DFT results

| crystal | symmetry | theory | remark | net magnetic moment μ [Bohr magnetons per atom] |
|---|---|---|---|---|
| K3Lu(O2)3 | Cm | hybrid DFT (HSE06) | - | 0.0 |
| PrRhAs | I4<sub>1</sub>md | DFT (r2SCAN) | 4f moments left out | 0.0 |
| Os<sub>2</sub>Ir<sub>4</sub>Be<sub>4</sub>Si<sub>5</sub> | Fmmm | DFT (r2SCAN) | - | 0.0 |
| HB<sub>3</sub>O<sub>5</sub> | P2<sub>1</sub> | DFT (r2SCAN) | - | 0.0 |